Simulation summary

r2SCAN meta-GGA run on Si-doped Σ13 (314̄0)[0001] symmetric tilt grain boundary in hcp Ru, solute concentration at the boundary of 1 atom/0.83 nm² (remark: not checked against measurements; the host has moments that may be an artifact) finished: solute energy at the most stable free-surface site on either side of the fracture, relative to substitutional solution in bulk Ru (negative = segregates) = -1.89 eV
r2SCAN meta-GGA run on P at the coincidence interface of Ru(0001) with β-Si₃N₄(0001), one impurity atom per 1.58 nm², near-coincidence match of 25:3 surface cells, in-plane rotation 30°, misfit accommodated by straining Si₃N₄ 2.6% and 2.6% (remark: not checked against measurements; an idealized interface, with no sites tried inside the Si3N4) finished: ΔE_seg^s, bulk Ru substitutional site → Ru fracture surface (negative if segregation is favored) = -2.60 eV